Formula; Symmetry; Case; Functional; Remark; Result
orthorhombic CSi5; Amm2; -; AM05; doubtful: it includes the strain energy of another functional's geometry; E_f 0.28 eV/atom
Sc2InGaO6; R3; neutral In-on-Ga antisite, 40-atom cell, from the pure elements; PBEsol; -; defect formation enthalpy ΔHf 0.98 eV
orthorhombic W12NbTa; Cmmm; -; r²SCAN; doubtful: the average over energy may be far from the value at the Fermi level itself, and can even change the other way; electronic DOS in a window of about ±0.4 eV centered on the Fermi energy 0.411 states/eV per atom
tetragonal Zr2GeSiO8; P-4m2; neutral vacancy on the zirconium sublattice (V_Zr), 24-atom cell, from the pure elements; PBEsol; -; defect formation enthalpy ΔHf 17.79 eV
triclinic ZnMgHg2Cd6Se10; P1; -; r²SCAN; -; "crystal density 5.790 g/cm^3; average nearest-neighbor distance ⟨dNN⟩ 2.591 angstrom; lattice parameter a 7.436 angstrom; cell length b 7.438 angstrom; length of lattice vector c 11.38 angstrom; average bond length from Zn to its 4 closest atoms 2.481 angstrom"
(110) rock-salt AgI surface; -; 12.7 Å film; LDA; doubtful: it includes the strain energy of another functional's geometry; surface energy σ 0.47 J m⁻²
(11-20) rhombohedral SnSiGe2 surface; R3m; 6.3 Å film, hydrogen-capped; PBE; -; ionization potential (IP) 4.74 eV
triclinic NbTaY2O8; P1; -; LDA; doubtful: it includes the strain energy of another functional's geometry; YNbO4–YTaO4 mixing energy (P21 endmembers as reference) 0.112 meV per atom